With PBEsol on HSE06 geometries, we obtain for an N vacancy (charge +1; 2.3 Å into the amorphous Si3N4 from the interface at the N face (000-1) of Al0.25Ga0.75N; nearest its centre are H at 1.3 Å, N at 1.6 Å and Si at 1.8 Å) in a stack of Si3N4 on polar Al0.25Ga0.75N surfaces (remark: atoms' shifts narrowly missed their lab check; one small model of the interface; includes a wider rearrangement of the stack; a bond of the stack has broken; a lower structure may be missing) an initial-state N 1s BE with the defect minus that without it, for one atom 1.6 Å from the defect center of 0.10 eV, an initial-state Si 2p BE with the defect minus that without it, for one atom 1.8 Å from the defect center of -0.27 eV, an initial-state Si 2p BE with the defect minus that without it, for one atom 1.9 Å from the defect center of -0.36 eV, an initial-state N 1s BE with the defect minus that without it, for one atom 1.9 Å from the defect center of 0.03 eV, an initial-state Si 2p BE with the defect minus that without it, for one atom 2.1 Å from the defect center of 0.26 eV and an initial-state Si 2p BE with the defect minus that without it, for one atom 2.3 Å from the defect center of 1.07 eV.